Simulation summary

DFT-r2SCAN gives Ir2Si in Pnma, No. 62 a shear modulus G of 118 GPa and a Young's modulus (Y) of 313 GPa.
DFT-r2SCAN gives KNaLaTaO5 in P4/nmm a shear modulus G of 39 GPa and a Young's modulus (Y) of 100 GPa.
DFT-r2SCAN predicts that Pd2Ni13 in P-1, No. 2 has a shear modulus G of 65 GPa and a Young's modulus (Y) of 175 GPa.
r2SCAN+rVV10 predicts that AcSb in Fm-3m, No. 225 has a shear modulus G of 33 GPa and a Young's modulus (Y) of 82 GPa.